First-principles data

Sc8Li3Mg (Cm); DFT (LDA); electronic density of states near the Fermi level (within about 0.4 eV) 1.405 states/eV per atom
Pb₂Ge₇Si₃ (P3m1); DFT (LDA); electronic density of states near the Fermi level (within about 0.4 eV) 0.178 states/eV per atom